DFT results

We ran r2SCAN on HSE06 geometries on a Ge–N defect pair (Ge_In–N_O) in bixbyite indium oxide in Ia-3, No. 206 (charge +3, spin 1/2, on the In site with 6 O at a mean 2.19 Å, about C1 symmetry, nucleus: In with 6 O at 2.11 to 2.30 Å, 3.21 Å from the atom with the most spin) (remark: the isotropic part lacks core polarization) and found that its isotropic hyperfine coupling constant a_iso for ¹¹⁵In is 79.1 MHz and its ¹¹⁵In anisotropic HF coupling A_aniso (A∥ = A_iso + 2A_aniso) is 7.24 MHz. We ran hybrid DFT (HSE06) on a vacancy on the Zn sublattice in IGZO in P2/m, No. 10 (Ga and Zn ordered in rows, charge +1, spin 1/2, about C1 symmetry, nucleus: In with 6 O at 2.15 to 2.25 Å, 3.97 Å from the atom with the most spin) (remark: the state is in doubt; the isotropic part lacks core polarization) and found that its isotropic hyperfine coupling constant a_iso for ¹¹⁵In is -4.49 MHz and its ¹¹⁵In anisotropic HF coupling A_aniso (A∥ = A_iso + 2A_aniso) is 0.27 MHz.